crystal & space group & system & theory & remark & electron effective mass [electron masses] \\
\hline
Ti₂ZrHfO₈ & C2/m & -0.5% biaxial strain in the (100) plane & DFT-PBEsol & doubtful & 0.91 \\
BaSrHfTiO6 & Pmmm & - & DFT-PBEsol & - & 0.61 \\